DFT results

We ran r2SCAN on GaBr2O4(ClO2) in P21 and found that its high-frequency dielectric constant is 3.14, its min ω_opt(Γ) is 30 cm^-1 and its ω_max(Γ) with LO–TO splitting is 873 cm^-1.
When LaAcGa2O6 in R32 is calculated with r2SCAN (remark: without LO-TO splitting), the highest optical phonon frequency at Γ is 716 cm^-1.
We ran r2SCAN on TlBiF4 in P4/mmm and found that its ρ_calc is 7.70 g cm⁻³, its E_hull (compound itself excluded from the hull) is 39 meV/atom and its cohesive energy is 3.67 eV atom⁻¹.
We ran r2SCAN on Ni3CuP8 in P-1 and found that its volume is 15.0 A^3/atom.
We ran r2SCAN+rVV10 on BaSn2P2 in R-3m and found that its ρ_calc is 5.30 g cm⁻³, its E_hull (compound itself excluded from the hull) is 6 meV/atom and its cohesive energy is 3.86 eV atom⁻¹.
We ran HSE06 on thorium oxycarbonate in Amm2 and found that its calculated smallest valence-to-conduction band separation at the same k-point is 6.53 eV.
When BiGaS2 in Fd-3m is calculated with r2SCAN+D4, the volume is 23.4 A^3/atom.
We ran rev-vdW-DF2 on LiAlP2Se6 in P312 and found that its enthalpy of formation is -0.50 eV atom⁻¹.
When Ba2ZrNb4O9 in P4/mmm is calculated with anisotropic Eliashberg theory in r2SCAN, the Tc within anisotropic Migdal-Eliashberg theory at the r2SCAN level is 0.0 K.
When sodalite-type tetracalcium trialuminate is calculated with r2SCAN, the enthalpy of formation is -3.28 eV atom⁻¹.
When CsF3 in R-3m is calculated with r2SCAN, the maximum zone-center phonon frequency without the nonanalytic correction is 458 cm^-1, the dominant Raman peak position (120–400 cm⁻¹ window) is 151 cm^-1, the absolute Raman efficiency of the dominant line in the 120–400 cm⁻¹ window is 449.9 10⁻⁹ per cm and steradian, the Raman efficiency summed over all non-longitudinal modes between 120 and 400 cm⁻¹ is 449.9 10⁻⁹ per cm and steradian and the integrated intensity of the strongest Raman peak between 120 and 400 cm⁻¹ relative to the whole spectrum is 24 %.
When KCa4Ta3S12 in I-42d is calculated with r2SCAN with independent particles and HSE06's gap, at 589 nm, the Δn at 589 nm (for hν < direct Eg) is 0.063 and the refractive index at 589 nm (for photon energies below the direct gap) is 2.35.
We ran r2SCAN on potassium tetrabromoaluminate in P2_12_12_1 and found that its volume is 36.5 A^3/atom.
We ran r2SCAN on Zn8Ga in R-3m and found that its enthalpy of formation is 0.03 eV atom⁻¹.
When cubic magnesium germanide is calculated with r2SCAN, the magnetic moment is 0.00 μB per atom.
When Mg2InB3 in C2/m is calculated with r2SCAN, the volume is 13.0 A^3/atom.